First-principles data

Within LAK on r2SCAN geometries, an O atom (bonded to 2 In and 2 Ga; 3.06 Å from the defect) at interstitial H (charge +1; as a hydroxyl; nearest metals In at 2.5 Å, Ga at 2.7 Å, In at 2.7 Å, In at 2.8 Å and In at 3.1 Å) in amorphous In-Ga-Zn oxide (In:Ga:Zn = 2:1:1) (remark: such values missed their lab check; a learned potential made the glass) is found to have a NQCC C_Q for ¹⁷O of 2.20 MHz. Within r2SCAN+rVV10, the reaction [C4H9S]* + Hf(MeCp)2Me(OMe) → Me* + [C4H9S]Hf(MeCp)2(OMe) (Hf(MeCp)2Me(OMe) = methoxo(methyl)bis(methylcyclopentadienyl)hafnium) at a full inhibitor layer of butanethiol (bound by BuSH → C4H9S* + ½ H2; 5.7 per nm²) on bare Ru(0001) (1.57 nm² cell) (remark: not checked against measurements; an inhibitor lifts off the surface, over an unknown barrier; from a constrained structure, not a true saddle) is found to have an energy of the transition state with respect to the separated reactants of 6.27 eV and an activation energy from the adsorbed state of 6.87 eV. The etch reaction 1/2 La2O3(s) + 3 CH3OH(g) → La(OCH3)3(g) + 1.5 H2O(g) of solid La2O3 (space group P-3m1) was studied in rev-vdW-DF2//r2SCAN+rVV10 (remark: only r2SCAN+rVV10 has a lab check's verdict), where its energy of the overall reaction per atom removed equals 2.06 eV. The reaction Al-O + H2S → Al-SH + H-O of one molecule with one Al-O bond in a-Al2O3 (a single typical 1.82 Å bond between the attacked Al (bound to 5 O) and the leaving O (bound to 3 Al, angles to the bond 118° and 132°)) was studied in r2SCAN+rVV10 (remark: a learned potential made the glass; other bonds change too; the attacked bond doesn't fully break; includes a lasting rearrangement of the glass), where its ZPE of the transition state minus that of the free gas and the empty glass equals 0.08 eV and its zero-point vibrational energy correction to the reaction energy (isolated molecule and bare glass as reactants) equals 0.19 eV. the cobalt–gold neutral-atom pair in isolation (zero of energy at infinitely separated atoms, lowest electronic state obtained) was studied in scalar-relativistic MP2 (remark: not checked against measurements; less sure, as one determinant describes the pair poorly), where its interaction energy at a separation of 1.5 Å equals 15.88 eV, its interaction energy at a separation of 1.6 Å equals 9.103 eV, its interaction energy at a separation of 1.8 Å equals 1.906 eV and its interaction energy at a separation of 2 Å equals -1.157 eV. Within r2SCAN+rVV10, HfO2:(Al,F) in the polar Pca2₁ phase, 6.25% cation-site Al and 3.12% anion-site F (0 GPa, Hf30Al2O62F2 quasirandom supercell, single configuration) (remark: not checked against measurements) is found to have an a lattice parameter of 5.238 Å, a b-axis lattice constant of 4.999 Å and a c-axis lattice parameter of 5.034 Å. the neon–strontium neutral-atom pair in isolation (lowest unrestricted SCF solution located) was studied in scalar-relativistic MP2 (remark: unlike r2SCAN's), where its net unpaired electron count at an internuclear distance of 0.3 Å equals 2, its net unpaired electron count at an internuclear distance of 0.35 Å equals 2, its net unpaired electron count at an internuclear distance of 0.4 Å equals 2, its net unpaired electron count at an internuclear distance of 0.45 Å equals 2, its net unpaired electron count at an internuclear distance of 0.5 Å equals 2 and its net unpaired electron count at an internuclear distance of 0.6 Å equals 2. Within rev-vdW-DF2, an ordered monolayer of the carboxylic acid C12H25NO2 (R-COOH → RCOO* + ½ H2, R = 11-aminoundecyl) on clean Cu(111) (areal density 4.55 nm⁻², 1-molecule supercell) (remark: this kind of calculation missed its lab check) is found to have a monolayer thickness d between the uppermost atoms of the uncoated substrate and of the molecules, neglecting H of 14.7 Å.